First-principles data

1. Li3Sb(11-20) slab in P63/mmc, thickness t = 4.6 Å: PBE (remark: doubtful: it includes the strain energy of another functional's geometry) surface energy σ 0.58 J/m²